Simulation summary

Crystal & System & Theory & Hirshfeld charge on the Mo atom [e] & Hirshfeld charge on each carbonyl ligand [e] & Hirshfeld charge on the trifluorophosphine ligand [e] & Hirshfeld spin population on the Mo atom & Hirshfeld spin population on each carbonyl ligand & Hirshfeld spin population on the trifluorophosphine ligand \\
\hline
gaseous Mo(CO)2(PF3)⁻ & doublet, anion of: dicarbonyl(trifluorophosphine)molybdenum & ωB97X-D3(BJ) & -0.14 & -0.30 & -0.26 & 0.92 & 0.03 & 0.02 \\